Simulation summary

At the r²SCAN+SOC level, ZrPdLi (Fmm2, #42) shows a density of states within about 0.4 eV of the Fermi level of 0.630 states/eV per atom.